DFT results

| Compound | Symmetry | Case | Method | Remark | Result |
|---|---|---|---|---|---|
| Bi2O2Te (bismuth oxytelluride) | I4/mmm, #139 | - | MACE-MPA-0 (machine-learned potential) | - | ΔE_f -1.0 eV atom⁻¹ |
| Rh2CuAl | Fm-3m | - | r2SCAN | - | density of states within about 0.2 eV of the Fermi energy 0.892 states/eV per atom; ⟨v_F⟩ 3.881 10⁵ m/s |
| ZrRuIrAl | F-43m | - | HSE06 | without LO-TO splitting | highest Γ-point phonon frequency 288 cm⁻¹ |
| AgSbSn | F-43m, #216 | +2.25% uniaxial deformation along [001] | vdW-DF2 | - | calculated VBM–CBM gap 0.0 eV |
| AsB5N3P | Imm2, #44 | - | HSE06 | without LO-TO splitting | highest Γ-point phonon frequency 1067 cm⁻¹ |
| BrCN | Pmmn, #59 | under 4 GPa | rVV10 | - | calculated direct band gap 4.344 eV |
| ordered Al1.5Ga0.5CO | Fmm2, #42 | +1.6% uniaxial deformation along [010] | r2SCAN | - | frequency of the lowest Γ-point optical mode (negative values denote imaginary frequencies) 157.4 cm⁻¹; orientationally averaged electronic relative permittivity ε_r,∞ 5.266; static refractive index n(0) averaged over directions 2.295 |
| ordered Mg0.5Zn0.5SnAs2 | I-4, #82 | (100) plane strained biaxially by -1% | r2SCAN | without LO-TO splitting | highest Γ-point phonon frequency 308 cm⁻¹ |